DFT results

HISS run on wurtzite beryllia, +1% axial strain in the [11̄00] direction finished: computed band-gap energy = 10.76 eV; vs measured: unstrained BeO (P63mc): band gap 10.6 eV
MACE-MPA-0 (machine-learned potential) run on Hg₇S₃Te₄ in Imm2 finished: modulus of rigidity (Hill average) = 13.56 GPa, Young's modulus E in the Hill approximation = 36.13 GPa, Poisson's ratio (Voigt–Reuss–Hill average) = 0.332, longitudinal wave speed cL in a polycrystal = 2.715 km/s, transverse elastic wave velocity in the polycrystal = 1.362 km/s, elastic-constant Debye temperature TD = 142.3 K
PBEsol run on CsCdYF6 in P312, on the lattice of RbCdYF6 (remark: without LO-TO splitting) finished: highest optical phonon frequency at Γ = 458 cm⁻¹
SevenNet-0 (machine-learned potential) run on ordered Ta₀.₂₅Nb₀.₇₅C in Pm3̄m finished: longitudinal wave speed cL in a polycrystal = 7.232 km/s, transverse elastic wave velocity in the polycrystal = 3.830 km/s, elastic-constant Debye temperature TD = 566.6 K
N12 run on Pt₇Cu in Fm3̄m (remark: doubtful) finished: DOS near EF (about ±0.2 eV) = 1.311 states/eV per atom
PBEsol run on InGeTe₂ in R3̄m, biaxially strained by +3% in the (0001) plane finished: ρλ perpendicular to the c-axis = 16.34 10⁻¹⁶ Ω m², product of resistivity and electron mean free path along the c direction = 13.29 10⁻¹⁶ Ω m², strain-induced change in total energy = 8.680 meV atom⁻¹, average of the two in-plane principal stresses (tension taken as positive) = 1.684 GPa
N12 run on Sr₂Mg₄Pt₂SnPb in Amm2 finished: DOS near EF (about ±0.4 eV) = 0.559 states/eV per atom, ΔH_mix relative to SrMg₂PtSn (I4mm) and SrMg₂PtPb (I4mm) = 1.805 meV atom⁻¹
vdW-DF-cx run on Na₄BaAs₂ in R3̄m finished: elastic tensor component C13 = 12.37 GPa, elastic tensor component C33 = 43.62 GPa, elastic tensor component C44 = 15.01 GPa, Poisson's ratio (Voigt–Reuss–Hill average) = 0.234, longitudinal wave speed cL in a polycrystal = 3.894 km/s, transverse elastic wave velocity in the polycrystal = 2.294 km/s
r²SCAN+D3(BJ) run on SrOF in C2/m finished: CBM effective mass = 1.07 m₀
PET-MAD-S 1.6 (machine-learned potential) run on RhAsSe in Pca2₁ finished: lowest zone-center optical phonon frequency (negative if imaginary) = 119.0 cm⁻¹, lattice thermal conductivity at 300 K, averaged over x, y and z = 25.52 W/m·K, average lattice thermal conductivity of the isotopically pure crystal at 300 K = 27.12 W/m·K
PBEsol run on ZnSnAs2 in P-4m2 finished: lowest zone-center optical phonon frequency (negative if imaginary) = 54.87 cm⁻¹, lattice thermal conductivity at 300 K, averaged over x, y and z = 18.46 W/m·K, κph(300 K) perpendicular to the c axis = 19.02 W/m·K, κph ∥ c at 300 K = 17.35 W/m·K, average lattice thermal conductivity of the isotopically pure crystal at 300 K = 19.06 W/m·K; vs measured: ZnSnAs2 (chalcopyrite, I-42d): thermal conductivity 15 W/(m K) (300 K)
PBEsol run on AlInGaBAs4 in Pm, at 3 GPa (remark: without LO-TO splitting) finished: highest optical phonon frequency at Γ = 594 cm⁻¹
r2SCAN run on zinc silicon nitride (ZnSiN₂) in P3m1, at p = 12 GPa finished: lattice constant a = 2.985 angstrom, unit cell dimension c = 5.137 angstrom, calculated density = 5.090 g/cm³, mean distance to the closest neighbouring atom = 1.752 angstrom, minimum distance from Zn to its nearest neighbors = 1.914 angstrom, maximum first-shell bond length around zinc = 2.033 angstrom
r2SCAN run on VMnGa in I4mm finished: DOS near EF (about ±0.2 eV) = 0.960 states/eV per atom, average Fermi velocity = 2.388 10⁵ m/s
r2SCAN run on CdCo₃Al₂ in P4/mmm finished: heat of formation = -0.18 eV/atom
PBEsol run on Ca₂LaLu in P4mm (remark: doubtful) finished: phonon-limited basal-plane resistivity at 300 K = 109.4 micro-ohm cm, c-axis electron-phonon resistivity at 300 K = 100.8 micro-ohm cm, e-ph coupling constant = 0.395, electron MFP at 300 K = 3.175 nm